Computed values

According to r2SCAN, EuLi2N2NbO2 (space group Fmm2) has a largest atomic moment of 6.07 μB.